| Compound | Case | Theory | Remark | Result |
|---|---|---|---|---|
| H-terminated Si(110) except at the reaction site | reaction Ge2H6(g) → GeH3* + GeH3* (dissociative adsorption) at two bonded surface atoms (bare Si and bare Si), surface cell area 1.25 nm² | transition-state theory on r2SCAN+rVV10 | this method missed its lab check on barriers | log10 r (r in s⁻¹ per free site), from the gas phase at 1 Torr and 400 °C 2.2; log10 r (r in s⁻¹ per free site), from the gas phase at 1 Torr and 600 °C 2.1; log10 r (r in s⁻¹ per free site), from the gas phase at 1 Torr and 800 °C 2.1; log10 r (r in s⁻¹ per free site), from the gas phase at 1 Torr and 1000 °C 2.2; log10 of the rate coefficient in s⁻¹ for crossing the barrier out of the adsorbed state at 400 °C 9.8; log10 of the rate coefficient in s⁻¹ for crossing the barrier out of the adsorbed state at 600 °C 10.5 |
| geminal-silanol-terminated α-quartz SiO₂(0001) (9.7 OH nm⁻²) | etch step (*O)2SiF2 + PF5(g) → (*O)SiF3 + *OPF4 (PF5 breaking the Si-O back bond), 1.44 nm² supercell | transition-state theory on HSE06-D3(BJ)//r2SCAN+rVV10 with a ωB97M-V cluster correction | r2SCAN+rVV10 missed its lab check on barriers | log₁₀ of the barrier-crossing rate (s⁻¹ per free site) from the gas phase at 25 °C and 1 Torr -46.5; log₁₀ of the barrier-crossing rate (s⁻¹ per free site) from the gas phase at 250 °C and 1 Torr -26.9; log₁₀ of the barrier-crossing rate (s⁻¹ per free site) from the gas phase at 600 °C and 1 Torr -16.3; common logarithm of the rate coefficient in s⁻¹ for crossing the barrier from the adsorbed state at 25 °C -41.4; common logarithm of the rate coefficient in s⁻¹ for crossing the barrier from the adsorbed state at 250 °C -19.4; common logarithm of the rate coefficient in s⁻¹ for crossing the barrier from the adsorbed state at 600 °C -7.8 |
| otherwise H-terminated Si(001)-(2×1) with rebonded SB steps | reaction Si2H6(g) → Si2H5* + H* (dissociative adsorption) at two neighbouring rebonded atoms at a step's foot (bare Ge and bare Ge), surface cell area 4.73 nm² | transition-state theory on HSE06-D3(BJ)//r2SCAN+rVV10 | r2SCAN+rVV10 missed its lab check on barriers | log10 r (r in s⁻¹ per free site), from the gas phase at 1 Torr and 600 °C 4.6; log10 r (r in s⁻¹ per free site), from the gas phase at 1 Torr and 800 °C 4.1; log10 r (r in s⁻¹ per free site), from the gas phase at 1 Torr and 1000 °C 3.8; log10 of the rate coefficient in s⁻¹ for crossing the barrier out of the adsorbed state at 400 °C 11.3; log10 of the rate coefficient in s⁻¹ for crossing the barrier out of the adsorbed state at 600 °C 11.4; log10 of the rate coefficient in s⁻¹ for crossing the barrier out of the adsorbed state at 800 °C 11.5 |